Calculations on the aqueous equilibrium [Ni(C6H5O2)(H2O)4]⁺ ⇌ [Ni(C6H4O2)(H2O)4] + H⁺ (ligand, in any protonation state: catecholate) with ωB97M-V/C-PCM//B3LYP-D4 with no outer waters and a literature proton hydration energy (remark: the same calculation in ωB97M-V/SMD missed its lab check; a structure keeps a stray imaginary mode) yield a −log K<sub>a</sub> at 25 °C of 5.4.
Calculations on the reaction Co* + pyridine(g) → Co(py)* (py = pyridine) at a top Co atom (originally bonded to 5 Cl) on (10-14) facet of CoCl<sub>2</sub> (lateral cell area of 1.49 nm²) with rev-vdW-DF2//r2SCAN+rVV10 (remark: not checked against measurements) yield a ΔE<sub>uptake</sub> of the ligand of -1.17 eV.
Calculations on the O interstitial at a (113) twin boundary in C54-phase TiSi<sub>2</sub> (solute density 2.79 per nm², axis labels chosen so that a < b < c) with r2SCAN + Landauer transport (remark: this method missed its lab check on pure metals' clean boundaries; may not be converged) yield a Δγ<sub>GB</sub> (specific resistance change from the clean GB) of 0.55 fΩ m², a RA of 2.22 fΩ m², an average electron reflection coefficient of 57.1 % and a conductance per area from the Landauer formula of 0.2571 ×10¹⁵ S/m².
Calculations on BH<sub>2</sub> on the (110) surface of molybdenum precovered with 8.0 oxygen atoms per nm² (simulation cell of 1.12 nm² in the surface plane) with rev-vdW-DF2 yield a q<sub>Bader</sub>(ads) of -0.55 e, a ΔΦ<sub>ads</sub> of 0.03 eV and a highest harmonic vibrational frequency of the adsorbate of 2457 cm^-1.
With r2SCAN+rVV10, we obtain for a W atom (in F5W; bonded to 5 F, and to O of the surface) of the adsorbed product of the step O-H* + WF6 → O-WF5* + HF on α-cristobalite SiO2(101) with 4.9 single silanols per nm² (coverage 0.61 per nm²) (remark: the product may have lower forms) a smallest bond length d(W–F) of 1.84 Å, a longest W-F bond distance of 1.87 Å, a r(W_ads–O_surf) of 1.83 Å and a vertical distance above the highest heavy atom of the adsorbate-free surface of 1.8 Å.
Calculations on cubic RuAl (Pm-3m) (fully relaxed (112)[-1-11] shear deformation) with DFT (PBEsol) yield a shear component of the Cauchy stress at an imposed shear strain of 1.4% of 1.37 GPa, a shear component of the Cauchy stress at an imposed shear strain of 3.5% of 3.38 GPa, a shear component of the Cauchy stress at an imposed shear strain of 7% of 6.60 GPa, a shear component of the Cauchy stress at an imposed shear strain of 10.5% of 9.57 GPa, a shear component of the Cauchy stress at an imposed shear strain of 14% of 12.2 GPa and a shear component of the Cauchy stress at an imposed shear strain of 17.5% of 14.3 GPa.
With PBEsol on HSE06 geometries, we obtain for the hydrogen-hydrogen pair (H<sub>i</sub>–H<sub>i</sub>) in monoclinic ZrO<sub>2</sub> (charge +1, spin 1/2, about C1 symmetry, nucleus: Zr with 7 O at 2.07 to 2.27 Å, 3.25 Å from the atom with the most spin) (remark: not checked against measurements; this charge is never the stable one) an e²qQ/h (⁹¹Zr) of -16.6 MHz.
Calculations on the reaction O-H* + Hf(OtBu)4 → O-Hf(OtBu)3* + tBuOH (Hf(OtBu)4 = tetrakis(tert-butoxo)hafnium) at a full inhibitor layer of acetylacetone (enol) (bound by Hacac + OH* → C5H7O2* + H2O; 3.3 per nm²), less one molecule per cell, on amorphous HfO<sub>2</sub> film surface with an areal OH density of 6.7/nm² (lateral cell area: 1.19 nm²) with r2SCAN+rVV10 (remark: a surface atom is drawn up, over an unknown barrier; an unconfirmed saddle; one patch of a glass that a learned potential made) yield a transition-state H-O distance of the reacting pairs, shorter of the two of 1.20 Å, a transition-state H-O distance of the reacting pairs, longer of the two of 1.25 Å, a transition-state Hf-O distance of the reacting pairs, shorter of the two of 2.19 Å and a transition-state Hf-O distance of the reacting pairs, longer of the two of 2.20 Å.
With r2SCAN with HSE06 band edges, we obtain for a substitutional bromine atom in Ge (atoms exchanged with reservoirs of the pure elements) (remark: an unsure finite-size correction; not checked against measurements) an E<sub>form</sub> (E<sub>F</sub> at midgap) of 2.79 eV and a preferred defect charge q with the electron chemical potential at mid-gap of 1 e.
Calculations on fragmentation of a free ZrO molecule into the Zr⁻ anion and atomic oxygen upon electron capture with r2SCAN-D4//ωB97X-D3(BJ) (remark: not checked against measurements; a ground state's spin is unsure; an atom's spin-orbit lowering may be too small) yield a minimum energy thermochemically required for the reaction at 0 K of 7.28 eV.
With PBEsol ΔSCF on r2SCAN+rVV10 geometries, we obtain for an O atom (in ClMoO2; bonded to Mo, and to 2 Cu of the surface) of reacted MoO2Cl2 (split into ClMoO2 (on Cu) and Cl (on Cu)) on bare Cu(100) (coverage 0.99 per nm²) (remark: not checked against measurements; other products may be lower) an O 1s core-electron binding energy shift (ΔCEBE) relative to O bound to Mo in an isolated MoO<sub>2</sub>Cl<sub>2</sub> molecule once the adsorbate-free substrate's work function is added of -3.19 eV.
With DFT (r2SCAN), we obtain for a Zn atom (neighbours O at 1.92, 1.97, 2.00 and 2.00 Å; nearest metal Ga at 3.08 Å; 4.64 Å from the defect) at an O vacancy (charge +1; the missing O was bonded to 1 Ga and 2 Zn; nearest metals Ga at 1.8 Å, Zn at 1.9 Å, Zn at 2.6 Å, Zn at 2.8 Å and Zn at 2.9 Å) in amorphous GaZnO_x (Ga/Zn = 1/5) (remark: not checked against measurements; a learned potential made the glass; the isotropic part lacks core polarization; this form is never the stable one in HSE06) an A<sub>iso</sub>(⁶⁷Zn) of 13.4 MHz, a smallest-magnitude principal value of the ⁶⁷Zn hyperfine tensor of 12.6 MHz, a ⁶⁷Zn hyperfine principal value (intermediate in magnitude) of 12.9 MHz and a ⁶⁷Zn hyperfine coupling A<sub>zz</sub> (largest-magnitude principal value) of 14.8 MHz.
Calculations on Be and Sn co-doped wurtzite GaN (12.5% and 12.5% of cation sites, respectively) (zero stress, one Ga<sub>36</sub>Be<sub>6</sub>Sn<sub>6</sub>N<sub>48</sub> special quasirandom structure (SQS)) with DFT (r2SCAN) (remark: not checked against measurements) yield a kt2 (electromechanical coupling) of 1.7 %.
Calculations on an O atom (bonded to 4 In; 3.88 Å from the defect) at an O vacancy (charge 0; the missing O was bonded to 3 In and 1 Zn; nearest metals Zn at 1.7 Å, In at 2.1 Å, In at 2.1 Å, In at 2.6 Å and In at 3.5 Å) in amorphous In-Ga-Zn oxide (In:Ga:Zn = 2:1:1) with HSE06 on r2SCAN geometries (remark: such values missed their lab check; a learned potential made the glass) yield a NQCC C_Q for ¹⁷O of 2.10 MHz.
Calculations on CO<sub>2</sub>* on Hf/N-terminated HfN(100) with RPBE//rev-vdW-DF2 (remark: the same calculation in rev-vdW-DF2 missed its lab check on binding energies; the program warned about an electronic state) yield a harmonic ΔG<sub>ads</sub> at 200 °C, 10 Pa of 0.08 eV, a harmonic ΔG<sub>ads</sub> at 300 °C, 10 Pa of 0.32 eV and a harmonic ΔG<sub>ads</sub> at 400 °C, 10 Pa of 0.56 eV.
With ωB97X-D3(BJ), we obtain for gaseous ZnEt(OiPr) (name: ethyl(isopropoxo)zinc) a charge on the Zn atom from Hirshfeld population analysis (HPA) of 0.53 e, a Hirshfeld fragment charge of C2H5 of -0.20 e and a net Hirshfeld charge on the OiPr ligand of -0.33 e.
With RPBE on r2SCAN+rVV10 geometries, we obtain for a short-circuited IrAl/BaTiO<sub>3</sub>/IrAl (001) heterostructure with Ir-terminated IrAl and with BaTiO<sub>3</sub> in the tetragonal P4mm phase (16 cation planes thick, ending in TiO2 below and BaO above, CsCl-type IrAl strained to fit the film, abrupt single-domain model, at the top electrode) (remark: the same calculation in r2SCAN+rVV10 missed its lab check; the electrode is strained by up to 6.2%; a band edge may be pinned at the Fermi level; carriers spilled into the film in r2SCAN+rVV10, so barriers and fields reflect a pinned band edge, not the interface; includes any change in the interface's bonding) an n-type Schottky barrier for P away from the electrode relative to P toward it of -0.88 eV.
With RPBE-D3//r2SCAN+rVV10, we obtain for trimethyl(pyrrolidino)silane adsorbed on β-Si3N4(0001) with 6.0 NH2 and 6.0 NH per nm² (associative (non-dissociative) adsorption at 0.67 nm⁻²) (remark: not checked against measurements) an E<sub>ads</sub> (negative for stable adsorption) of -0.70 eV.
Calculations on the •Ga≡N3 defect near the interface of Si<sub>3</sub>N<sub>4</sub> on polar-face GaN (0.6 Å deep in GaN, interface 1, Ga-face (0001) GaN/Si<sub>3</sub>N<sub>4</sub>) with TASK (remark: one site in one model; shallow levels aren't counted) yield an equilibrium charge state with E<sub>F</sub> = E<sub>VBM</sub> of GaN of 1 e and a lowest-energy charge state with the Fermi level at the GaN CBM of -1 e.
With DD-RSH-CAM, we obtain for an argon interstitial in MgO (remark: the carriers may be the host's own; a lower state may be missing; a further charge may be stable; this method missed its lab check) a lower end of the stable charge-state range of 0.00 e.
Calculations on the etch step CH3F(g) → CH3 (on 1 N) + F (on 1 Ga) (CH3F breaking its C-F bond) on (10-10) face of GaN with no preadsorbed species (periodic slab with a lateral area of 0.99 nm²) with r2SCAN+rVV10 (remark: not checked against measurements) yield an intrinsic activation barrier (referenced to the adsorbed reactants) of 1.25 eV, a barrier height relative to the separated reactants of 0.57 eV and a reverse activation energy of 3.51 eV.
Calculations on TiSi (amorphous) (liquid-quenched) with DFT (PBEsol) (remark: a learned potential made the glass) yield a typical Si–Si nearest-neighbor distance of 2.43 Å, a typical distance from Si to its nearest Ti neighbor of 2.51 Å and a typical Ti–Ti nearest-neighbor distance of 2.84 Å.
Calculations on Mg single atom on freestanding graphene with a one-hexagon pore whose 6 edge atoms are singly passivated by H (at the top of the penetration barrier) with r2SCAN+rVV10 yield a distance of the atom from the monolayer mid-plane of 0.11 Å, an electrons lost by Mg according to Bader charge analysis of 1.54 e, a Hirshfeld atomic spin moment, Mg of 0.04 Bohr magnetons, a net magnetic moment (spin) of 0 Bohr magnetons, a nearest-neighbour Mg–C distance of 2.07 Å and a distortion energy of the sheet of 3.00 eV.
With HSE06 on r2SCAN geometries, we obtain for an In atom (bonded to 6 O at 2.14 to 2.39 Å) in amorphous InZnO_x (In/Zn = 2/1) (quenched, defect-free, sample ID 2) (remark: such values missed their lab check, which had only other elements; a learned potential made the glass) a ¹¹⁵In quadrupolar coupling constant C_Q of 229 MHz.
Calculations on the reaction Al(N(CH3)2)2Cl* → Al(N(CH3)2)Cl* + N(CH3)2* on Al/Ir-terminated IrAl(110) with rev-vdW-DF2 (remark: this method missed its lab check) yield a forward barrier E<sub>a</sub>,fwd, referenced to the adsorbed reactant of 0.84 eV and a transition-state energy relative to the gas-phase reactant of -2.14 eV.
Calculations on an O atom (bonded to 2 Ga and 1 Zn; 2.92 Å from the defect) at interstitial H (charge -1; as H on metal; nearest metals Zn at 1.7 Å, Zn at 1.8 Å, Zn at 1.9 Å, Ga at 3.1 Å and Ga at 3.5 Å) in amorphous GaZnO_x (Ga/Zn = 2/1) with DFT (r2SCAN) (remark: not checked against measurements; a learned potential made the glass; usually not the lowest form at this charge; includes a lasting rearrangement of the glass; without the cell's charged background, about 0.2 eV higher per unit of positive charge; with the core hole its sign may differ) yield an initial-state O 1s binding energy relative to the average for oxygen in the defect-free film of -0.23 eV and an initial-state oxygen 1s core-electron binding energy minus that of the same atom without the defect of 0.33 eV.
With r2SCAN with HSE06 band edges, we obtain for chromium on the zinc site in rhombohedral ZnInGaO<sub>4</sub> (R3m) (remark: less sure for a partly filled d or f shell; the host's gap may be too narrow; this method missed its lab check) a (2+/+) charge transition level above the VBM of 2.26 eV and a (2+/+) charge transition level below the CBM of 0.77 eV.
Calculations on a free pair of neutral ruthenium and lanthanum atoms (lowest-energy state found, separate α and β spatial orbitals) with scalar-relativistic r2SCAN yield a ⟨S²⟩ value at R = 1.4 Å of 0.75, a ⟨S²⟩ value at R = 1.5 Å of 0.75, a ⟨S²⟩ value at R = 1.6 Å of 0.75, a ⟨S²⟩ value at R = 1.8 Å of 0.75 and a ⟨S²⟩ value at R = 2 Å of 0.75.
Calculations on the gas-phase dissociation Rh(MeCp)(C2H4)2⁺ → Rh(MeCp)(C2H4) + C2H4⁺ with ωB97M-V//ωB97X-D3(BJ) (remark: not checked against measurements) yield an energy change on dissociation at 0 K of 5.14 eV.
With r2SCAN+rVV10, we obtain for Pca2₁ HfO<sub>2</sub> with 6.25% Sc on cation sites, compensated by vacancies on 1.56% of O sites (film orientation (001), biaxial strain +2%, alloy model: one Hf<sub>30</sub>Sc<sub>2</sub>O<sub>63</sub> SQS, domain state: single, tensor axes: 1 = long axis, 3 = P direction from the fluorite reference) a clamped-ion piezoelectric stress constant e33 of 0.54 C/m2, a relaxed-ion minus clamped-ion piezoelectric constant e33 of -2.42 C/m2 and a clamped-ion elastic stiffness constant c33 of 428 GPa.
Calculations on HfCl4 adsorbed on a full inhibitor layer of acetylacetone (enol) (bound by Hacac → C5H7O2* + ½ H2; 2.7 per nm²), less one molecule per cell, on bare Co(0001) slab (lateral cell area: 1.47 nm²) with r2SCAN+rVV10 yield a closest Hf···Co contact, Hf of the molecule to Co of the surface of 2.78 Å, a nearest-neighbor distance from the molecule's Hf to inhibitor O of 1.98 Å, a precursor Hf height above the top non-hydrogen atom of the undisturbed layer of -0.6 Å and a net molecular charge in the adsorbed state (Bader partitioning) of -0.30 e.
Calculations on decomposition of adsorbed CNH to adsorbed NH and adsorbed atomic carbon on N/Ti-terminated TiN(100) with harmonic transition-state theory on r2SCAN+rVV10//rev-vdW-DF2 (remark: the same calculation in rev-vdW-DF2 missed its lab check on barriers) yield a 200 °C forward rate constant, log10(k/s⁻¹) of -1.8, a 300 °C forward rate constant, log10(k/s⁻¹) of 0.9, a 400 °C forward rate constant, log10(k/s⁻¹) of 2.8 and a log10(k<sub>rev</sub>/s⁻¹) at 300 °C, per site at unit coverages of 6.6.